{"formula": "(100)-oriented PbSe2 surface", "sg": "I4/mcm, tetragonal", "case": "12.8-Å-thick slab", "xc": "r2SCAN", "γ_surf [J m-2]": 0.4}
{"formula": "Bi3GaAl2Cs3H3", "sg": "R3, rhombohedral", "xc": "r2SCAN", "bulk modulus B [GPa]": 24}
{"formula": "MoBaSbO6", "sg": "P312, trigonal", "xc": "HSE06", "electronic DOS in a window of about ±0.4 eV centered on the Fermi energy [states/eV per atom]": 0.200}
{"formula": "pyrite-type SiN2", "case": "Co_Si, 1 out of 16", "xc": "HSE06", "lattice parameter a [Å]": 4.426, "mean dopant–neighbour distance over the 6 closest atoms [Å]": 1.912, "change in average atomic volume [%]": 0.352}
{"formula": "Ta2O5", "sg": "Cmmm, orthorhombic", "case": "Au_Ta, 1 out of 8", "xc": "TM", "energy of substitution [eV]": 12.2}
{"formula": "ZrBaP2", "sg": "R-3m, rhombohedral", "case": "neutral Li_i, 28-atom host supercell, chemical potentials taken from the elemental phases", "xc": "TM", "remark": "doubtful: it includes the strain energy of another functional's geometry", "energy of formation [eV]": -0.4}
{"formula": "LuHCl", "case": "isolated sheet", "xc": "optB88-vdW", "calculated widest band gap in the vicinity of the Fermi level [eV]": 2.478, "calculated E_gap (HOMO-LUMO) [eV]": 0.000}
{"formula": "delafossite ScAgO2", "sg": "R-3m", "case": "(11-20) surface, 9.6 Å film", "xc": "HSE06", "calculated lowest direct bandgap [eV]": 3.679}
{"formula": "SnIr6Ge2B6", "sg": "Fmmm, orthorhombic", "xc": "PBEsol", "electronic DOS in a window of about ±0.4 eV centered on the Fermi energy [states/eV per atom]": 0.356, "ΔH_mix relative to Ir2GeB2 (I4/mmm) and Ir2SnB2 (I4/mmm) [meV atom⁻¹]": 10.76}
{"formula": "(010)-oriented CuLaCaTe3 surface", "sg": "P21/m, monoclinic", "case": "8.6-Å-thick slab", "xc": "r2SCAN", "calculated lowest direct bandgap [eV]": 1.574}
{"formula": "(101)-oriented InAu2Mg3 surface", "sg": "P4/mmm, tetragonal", "case": "6.3-Å-thick slab", "xc": "HSE03+SOC", "vacuum work function [eV]": 3.9}
{"formula": "Sn2Fe", "sg": "Fmmm, orthorhombic", "xc": "HSE06", "electronic DOS in a window of about ±0.4 eV centered on the Fermi energy [states/eV per atom]": 0.330, "maximum site-projected spin moment [μB]": 2.937, "experimental value": "Sn2Fe (C16 (CuAl2 type), I4/mcm): ordered moment = 1.64 μB (for Fe, 5 K)"}